PET-OMAD-S (machine-learned potential) predicts that ZnPbSSe (R3m) has a C44 of 27.03 GPa, a Poisson's ratio (Hill) of 0.365, a longitudinal wave velocity of the polycrystalline aggregate of 3.542 km/s, a S-wave velocity of the polycrystalline material of 1.635 km/s and a Debye temperature from elastic constants of 197.0 K.